| compound | system | theory | remark | electrostatic potential step at 2 V/nm [mV] |
|---|---|---|---|---|
| a 3-layer stack of WS2 in AbA CaC AbA stacking | sites lettered from the bottom, anions in capitals, in an applied vertical field D/ε0, positive upward, atoms held fixed, steps are vacuum above minus below, without the applied field's own drop | rev-vdW-DF2 | not checked against measurements | 3118.3 |